First-principles data

At the RPBE level, an individual Cl atom on an uncovered RuAl(110) substrate (remark: the same calculation in r2SCAN+rVV10 missed its lab check on barriers) shows a lowest hopping diffusion barrier of 0.200 eV.

At the RPBE//r²SCAN+rVV10 level, the etch step (*GeCl)(*Si)2SiCl + H(g) → Si-H-Si, with the radical bridging the two atoms whose bond has parted (H• breaking the Si-Si back bond) on Si0.5Ge0.5(100)-(2×1) slab with every dimer atom bonded to a single Cl (site Si initially bonded to Cl (2.05 Å), Si (2.35 Å), Si (2.36 Å) and Ge (2.47 Å), 1.22 nm² cell) (remark: not checked against measurements; one random arrangement of the alloy; the product isn't quite the equation's) shows a lowest reaction energy found among the sites, separated reactants to product of -0.73 eV.